Simulation summary

r2SCAN with HSE06 band edges predicts that the CoAs/Si(111) contact (remark: this method failed its lab check) has an electron barrier height of 0.50 eV and a hole barrier height of 0.62 eV.
r2SCAN predicts that Cl interstitial at the ZrSi$_{2}$/Si interface with ZrSi$_{2}$(010) ∥ Si(001) (1.69×10¹⁴ per cm²) (remark: another sort of site lies lower; the contact is strongly strained; a lone dopant may differ; an idealized interface; this method failed its lab check) has a ΔE (main interface site → interstitial site in Si interior) of 2.73 eV, a ΔE (interface interstitial minus main interface site) of 0.00 eV, an energy at the Si site in the second atomic layer of ZrSi$_{2}$ relative to the main interface site of -0.47 eV, an E(Si site, bulk ZrSi$_{2}$) − E(main interface site) of 0.55 eV and an interstitial energy in the ZrSi$_{2}$ interior with respect to the main interface site of 1.12 eV.